| compound | system | functional | remark | log10 of the net rate per site in s⁻¹ at 150 °C, ignoring competing reactions | log10 of the net rate per site in s⁻¹ at 250 °C, ignoring competing reactions | log10 of the net rate per site in s⁻¹ at 350 °C, ignoring competing reactions |
|---|---|---|---|---|---|---|
| bare W(110) surface | reaction Hf(OtBu)4 → Hf(OtBu)3* + OtBu* (Hf(OtBu)4 = tetrakis(tert-butoxo)hafnium) at a full inhibitor layer of pyridine (bound by pyridine → C5H4N* + ½ H2; 4.7 per nm²), surface cell area 1.48 nm², p = 10 Pa | transition-state theory on r2SCAN+rVV10 | not checked against measurements; a structure isn't fully relaxed; from a constrained structure, not a true saddle; the final products' energy is unknown; the inhibitors move aside, over an unknown barrier; with estimated vibrations | -57.1 | -47.6 | -41.1 |
| amorphous SiO2 film surface with an areal OH density of 4.1/nm² | reaction O-H* + HfCpCl3 → O-HfCl3* + CpH (HfCpCl3 = trichloro(cyclopentadienyl)hafnium) at a full inhibitor layer of acetic acid (bound by AcOH + OH* → C2H3O2* + H2O; 3.4 per nm²), surface cell area 1.45 nm², p = 10 Pa | transition-state theory on rev-vdW-DF2//r2SCAN+rVV10 | not checked against measurements; one patch of a glass that a learned potential made; the slab has a lower form; with estimated vibrations | -21.9 | -18.2 | -15.6 |